{"formula": "InGaZnO4 (amorphous, quench rate = 270 K/ps)", "case": "O atom (bonded to 2 Ga and 1 Zn; to 2 Ga and 2 Zn without the defect; 3.55 Å from the defect) at an O vacancy (charge 0; the missing O was bonded to 1 In, 1 Ga and 1 Zn; nearest metals Zn at 1.3 Å, Ga at 2.0 Å, In at 2.4 Å, Ga at 3.2 Å and Ga at 3.5 Å)", "xc": "r2SCAN", "remark": "such values missed their lab check; a learned potential made the glass; the sign means little, as η is near 1", "¹⁷O quadrupole coupling C_Q (eQV_zz/h) [MHz]": -3.20, "asymmetry ηQ of the quadrupole coupling tensor": 0.95}
{"formula": "In-Ga-Zn oxide (amorphous, 1:3:2 metal atomic ratio)", "case": "O atom (bonded to 1 In and 2 Ga; 2.45 Å from the defect) at an O vacancy holding one H (charge -1; as H on metal; the missing O was bonded to 2 In and 1 Ga; nearest metals Ga at 1.8 Å, In at 1.8 Å, In at 2.0 Å, Ga at 3.2 Å and Ga at 3.2 Å)", "xc": "LAK on r²SCAN geometries", "remark": "such values missed their lab check; a learned potential made the glass; it may ionize in a larger cell; metals trap two of the electrons, and in HSE06 such forms are almost never as stable as charge +1", "¹⁷O quadrupole coupling C_Q (eQV_zz/h) [MHz]": 5.29}
{"formula": "amorphous Ga-Zn-O with Ga:Zn = 5:1", "case": "O atom (bonded to 2 Ga and 1 Zn; 3.02 Å from the defect) at an O vacancy (charge 0; the missing O was bonded to 3 Ga; nearest metals Ga at 1.5 Å, Ga at 1.6 Å, Ga at 2.2 Å, Ga at 3.4 Å and Ga at 3.7 Å)", "xc": "r2SCAN", "remark": "such values missed their lab check; a learned potential made the glass", "¹⁷O quadrupole coupling C_Q (eQV_zz/h) [MHz]": 4.39, "asymmetry ηQ of the quadrupole coupling tensor": 0.38}
{"formula": "In-Ga-Zn oxide (amorphous, 2:2:1 metal atomic ratio)", "case": "O atom (bonded to 3 In and 1 Ga at 2.09 to 2.29 Å), defect-free, melt-quenched sample 5", "xc": "r2SCAN", "remark": "such values missed their lab check; a learned potential made the glass", "¹⁷O quadrupole coupling C_Q (eQV_zz/h) [MHz]": -2.13, "asymmetry ηQ of the quadrupole coupling tensor": 0.46}